Simulation summary

[DFT (r2SCAN)] Ba2MgRuO6 (Fm-3m): partial DOS of Ba 5d states at EF per eV and Ba atom = 0.098, partial DOS of Ru 4d states at EF per eV and Ru atom = 2.03, partial DOS of O 2p states at EF per eV and O atom = 0.53
[DFT (r2SCAN)] Ho5Os4Ge10 (P4/mbm): partial DOS of Ho 5d states at EF per eV and Ho atom = 0.41, partial DOS of Os 5d states at EF per eV and Os atom = 0.92, partial DOS of Ge 4s states at EF per eV and Ge atom = 0.039, partial DOS of Ge 4p states at EF per eV and Ge atom = 0.31
[r2SCAN+rVV10] Ce3Au2Sb3 (P63/mmc): partial DOS of Ce 5d states at EF per eV and Ce atom = 0.061, partial DOS of Ce 4f states at EF per eV and Ce atom = 0.66, partial DOS of Au 5d states at EF per eV and Au atom = 0.012, partial DOS of Sb 5s states at EF per eV and Sb atom = 0.003, partial DOS of Sb 5p states at EF per eV and Sb atom = 0.017
[DFT (r2SCAN)] Cu5Zn2Si (I4/mmm, #139): partial DOS of Cu 3d states at EF per eV and Cu atom = 0.085, partial DOS of Zn 3d states at EF per eV and Zn atom = 0.006, partial DOS of Si 3p states at EF per eV and Si atom = 0.49
[DFT (r2SCAN)] Ba3ZrIr2O9 (P63/mmc): partial DOS of Ba 5d states at EF per eV and Ba atom = 0.004, partial DOS of Zr 4d states at EF per eV and Zr atom = 0.015, partial DOS of Ir 5d states at EF per eV and Ir atom = 0.21, partial DOS of O 2p states at EF per eV and O atom = 0.039
[r2SCAN+U] Sr3LaNi2O8 (Amm2, #38): partial DOS of Sr 4d states at EF per eV and Sr atom = 0.005, partial DOS of La 5d states at EF per eV and La atom = 0.006, partial DOS of La 4f states at EF per eV and La atom = 0.002, partial DOS of Ni 3d states at EF per eV and Ni atom = 0.11, partial DOS of O 2p states at EF per eV and O atom = 0.086
[r2SCAN+rVV10] LaSnSe (P4/nmm, #129): partial DOS of La 5d states at EF per eV and La atom = 0.63, partial DOS of La 4f states at EF per eV and La atom = 0.079, partial DOS of Sn 5s states at EF per eV and Sn atom = 0.047, partial DOS of Sn 5p states at EF per eV and Sn atom = 0.69, partial DOS of Se 4p states at EF per eV and Se atom = 0.066
[DFT (r2SCAN)] Ca2Au3GaGe4 (P-4m2, #115): partial DOS of Ca 3d states at EF per eV and Ca atom = 0.14, partial DOS of Au 5d states at EF per eV and Au atom = 0.085, partial DOS of Ga 4s states at EF per eV and Ga atom = 0.063, partial DOS of Ga 4p states at EF per eV and Ga atom = 0.071, partial DOS of Ge 4s states at EF per eV and Ge atom = 0.049, partial DOS of Ge 4p states at EF per eV and Ge atom = 0.28
[DFT (r2SCAN)] BaCa2Si2 (P21/m): partial DOS of Ba 5d states at EF per eV and Ba atom = 0.16, partial DOS of Ca 3d states at EF per eV and Ca atom = 0.16, partial DOS of Si 3p states at EF per eV and Si atom = 0.39
[DFT (r2SCAN)] Ta3Mo2Cr (Cmmm, #65): partial DOS of Ta 5d states at EF per eV and Ta atom = 0.43, partial DOS of Mo 4d states at EF per eV and Mo atom = 0.59, partial DOS of Cr 3d states at EF per eV and Cr atom = 0.97
[DFT (r2SCAN)] Zr4FeCo3 (I4/mmm, #139): partial DOS of Zr 4d states at EF per eV and Zr atom = 0.56, partial DOS of Fe 3d states at EF per eV and Fe atom = 0.36, partial DOS of Co 3d states at EF per eV and Co atom = 0.20
[DFT (r2SCAN)] CaMg2In5 (I4/mmm, #139): partial DOS of Ca 3d states at EF per eV and Ca atom = 0.35, partial DOS of In 5s states at EF per eV and In atom = 0.10, partial DOS of In 5p states at EF per eV and In atom = 0.36